DFT results

| crystal | space group | theory | result |
|---|---|---|---|
| monoclinic V2MoO8 | P21/m | r2SCAN+rVV10 | mass density 3.96 g/cm³; E_hull (compound itself excluded from the hull) 28 meV/atom; atomisation energy per atom 5.84 eV per atom |
| triclinic Na2SnOsO6 | P-1 | the RPA on the volume (on r2SCAN's orbitals) | RPA atomic volume 12.72 Å³ per atom |